Simulation summary

compound & space group & theory & lowest Γ-point phonon frequency excluding acoustic modes (imaginary reported as negative) [cm-1] \\
\hline
ZrCdGa2 & P4/mmm & DFT-PBEsol & 112.7 \\